Σ13(510) grain boundary in Mo (second structure) with vacancies at both the loose site and the tight site; r2SCAN (our DFT code, on a learned potential's structure); RA 0.8012 fΩ m²
As hopping along Si²⁺-O-Si⁴⁺ at a thick Si(001)/SiO2 interface, model F (across 25: Si-O-Si 159°); HSE06 hybrid DFT; form. energy w.r.t. the atom in c-Si 3.43 eV; energy difference for the hop (final minus initial) 0.0129 eV; diffusion barrier 0.429 eV
O→O hop of Ge across Si⁴⁺ at the (001) Si/SiO2 interface (model A, site 19, θ(Si–O–Si) = 144°, 155°); HSE06 hybrid DFT; form. energy w.r.t. the atom in c-Si 2.91 eV; energy difference for the hop (final minus initial) 1.24 eV; diffusion barrier 1.88 eV
a Σ13(134) grain boundary in Ir with Cl for its roomy atom; r2SCAN (our DFT code, on a learned potential's structure); RA 0.8026 fΩ m²
-3%-strained Co(1 ML)/Os(0001) surface with adsorbed oxygen; r2SCAN (VASP, four layers); adsorption energy ΔE_O at θ = 1/4 ML -3.19 eV; differential Ead of O (θ from 1/4 to 1/2 ML) -2.57 eV; adsorption energy of oxygen on increasing the coverage from 1/2 to 1 ML -1.81 eV
In for Si in plane 2 (site 4, with 1 Ti and 4 Si as neighbours) at a contact of amorphous Ti0.50Si0.50 on Si, sample 7; a tunnelling model on r2SCAN (VASP, relaxed, spin orbit: False); log10(contact resistivity in ohm-cm²) -9.04
oxygen adsorbed on a single atomic layer of vanadium over ruthenium on osmium (0001) subjected to -4% strain; PET-MAD (a learned potential); adsorption energy ΔE_O at θ = 1/4 ML -6.28 eV; differential Ead of O (θ from 1/4 to 1/2 ML) -5.90 eV; adsorption energy of oxygen on increasing the coverage from 1/2 to 1 ML -4.95 eV; out-of-plane O vibration frequency at 1/4 monolayer 545 cm^-1
Σ27(115) grain boundary in Cu with substitutional S at the tight site; LDA (Quantum ESPRESSO, on a learned potential's structure); grain boundary segregation energy per defect -0.353 eV
rubidium hopping along O-Si⁴⁺-O at the -2.4%-strained Si(111)/SiO2 interface (model A, around site 5, Si-O-Si bond angles of 124° and 117°); PET-MAD (a learned potential); form. energy w.r.t. the atom in c-Si -4.68 eV; energy difference for the hop (final minus initial) -1.78 eV
O/Y(0001) (ε = -4.5%); PET-MAD (a learned potential); adsorption energy ΔE_O at θ = 1/4 ML -7.20 eV; differential Ead of O (θ from 1/4 to 1/2 ML) -7.04 eV; adsorption energy of oxygen on increasing the coverage from 1/2 to 1 ML -7.30 eV; out-of-plane O vibration frequency at 1/4 monolayer 373 cm^-1
C hopping along Si⁰-Si²⁺-O at a Si(001)/SiO2 interface, model A (entry 38: Si-Si 2.34 Å, Si-O-Si 143°); HSE06 (CP2K, on a learned potential's structure); form. energy w.r.t. the atom in c-Si 0.806 eV; energy difference for the hop (final minus initial) 4.19 eV
copper defect of charge +1 moving along an O-Si⁴⁺-O linkage in amorphous SiO2 (structure B, around site 70, Si-O-Si bridging angles 132° and 141°); PET-MAD (a learned potential); energy difference for the hop (final minus initial) -2.97 eV; diffusion barrier 0.0961 eV
B for Si in plane 3 (site 2, with 4 Si as neighbours) at a contact of amorphous Ti0.50Si0.50 on Si, sample 26; r2SCAN meta-GGA; ΔV (doped − undoped) -11.8 Å^3; residual ΔE after dopant removal 0.0015 eV; magnitude of the volume change remaining once the dopant is removed 0.068 Å^3
S_Ge at the a-Ti0.50(Si,Ge)0.50/Si0.5Ge0.5 contact (plane 3, site 5, 2 Ge + 2 Si neighbours, wide sample 7); r2SCAN (VASP, relaxed); E_seg (bulk → site) -1.66 eV; ΔΦBn -0.296 eV; ΔV (doped − undoped) -4.40 Å^3
attack on F(HO)2Si–OSiH3 by two HF molecules; MP2 (PySCF); reaction barrier 0.060 eV; reaction energy ΔE -0.078 eV
oxygen on the (0001) face of ruthenium after a 1.5-langmuir dose of O2 at 200 K; PET-MAD (a learned potential); differential O adsorption energy at the final coverage -3.40 eV; average O adsorption energy -3.38 eV